Simulation summary

rev-vdW-DF2 gives adsorbed SiH₃I on the Si termination of C49-TiSi₂(021) (indexed with a < c < b) (remark: this method missed its lab check on binding energies; some starts fell apart, so it may be short-lived) a free energy of adsorption with harmonic vibrational contributions at 200 °C and 10 Pa of 0.82 eV, a free energy of adsorption with harmonic vibrational contributions at 300 °C and 10 Pa of 1.07 eV and a free energy of adsorption with harmonic vibrational contributions at 400 °C and 10 Pa of 1.31 eV.